DFT results

| Crystal | Symmetry | Theory | γ_surf [J m-2] |
|---|---|---|---|
| Sn7HfMg16Ge8P32 (110) | I-4, tetragonal | DFT-r2SCAN | 0.81 |